First-principles data

intermetallic Mg5In5Sn2 in C2/m was studied in r²SCAN, where its absorptive part of the interband relative permittivity at 3 eV equals 7.2 and its absorptive part of the interband relative permittivity at 5 eV equals 1.3. Within r²SCAN, zirconium molybdenum phosphide (ZrMoP) in Pnma is found to have a σ_abs/V for a small spherical nanoparticle in water at λ = 400–700 nm of 12 μm²/μm³ and a σ_abs/V for a small spherical nanoparticle in water at λ = 700–1350 nm of 5.8 μm²/μm³. intermetallic MgZnGa5 in P4/mmm was studied in r²SCAN, where its σ_abs/V for a small spherical nanoparticle in water at λ = 400–700 nm equals 4.5 μm²/μm³ and its σ_abs/V for a small spherical nanoparticle in water at λ = 700–1350 nm equals 1.6 μm²/μm³. Within r²SCAN, 2H-AgNiO2 in P63/mmc is found to have an average spin moment per Ni atom including induced moments of 1 Bohr magnetons.